First-principles data

At the PET-MAD-S 1.6 (machine-learned potential) level, a (010) slab of AuCuSn8 [C222, #21] (5.9 Å film) shows a surface energy γ of 0.3 J/m².